Calculated properties

At the r2SCAN meta-GGA level, AuCuGdGe24Si32P5 (P1, No. 1) shows a formation energy of 0.0 eV per atom. According to r2SCAN meta-GGA, SnAl4InRh6 (Pmmm, No. 47) has a formation energy of -0.9 eV per atom.